Simulation summary

When Cr1 Rh2 (space group I4/mmm) is calculated with r2SCAN, the theoretical band-gap energy is 0.0 eV.

We ran PBEsol on Mg2 N4 Si1 Sn1 (space group I-4) (+2% strain along [001], no Poisson relaxation) and found that its average nearest-neighbor distance is 1.896 Å, its shortest Mg–X distance (X in the first shell) is 2.090 Å and its maximum distance from Mg to its first-shell neighbors is 2.128 Å.

When Fe1 Re7 (space group Fm-3m) is calculated with MACE-MPA-0 (machine-learned potential), the GH is 122.8 GPa, the aggregate Young's modulus Y (VRH) is 324.7 GPa, the c11 is 438.9 GPa, the c12 is 236.7 GPa, the c44 is 139.8 GPa and the polycrystalline Poisson's ratio ν (Hill average) is 0.322.

We ran HSE06 on UNi4Al (space group F-43m) and found that its lowest zone-centre optic mode frequency (negative when imaginary) is -75.87 cm^-1.